We ran r²SCAN on monoclinic Bi2Ti3Hf2 [C2/m, no. 12] and found that its net moment is 0.0 μB/atom.
We ran r²SCAN on trigonal Al4GaFe7 [P-3m1, no. 164] and found that its net moment is 1.4 μB/atom.
We ran r²SCAN+U on monoclinic PuNp3Rb4O12 [C2/m, no. 12] and found that its net moment is 0.0 μB/atom.
We ran r²SCAN+rVV10 on orthorhombic FeBa2Te3 [Pnma, no. 62] and found that its net moment is 0.0 μB/atom.
When cubic NbTaTiZr [F-43m, no. 216] is calculated with r²SCAN, the net moment is 0.4 μB/atom.
We ran r²SCAN+U on monoclinic NaMn6P7O24 [P21/m, no. 11] and found that its net moment is 0.0 μB/atom.
We ran r²SCAN on triclinic TcLi6O6 [P-1, no. 2] and found that its net moment is 0.1 μB/atom.
When PaSnN [P4/nmm] is calculated with r²SCAN, the net moment is 0.3 μB/atom.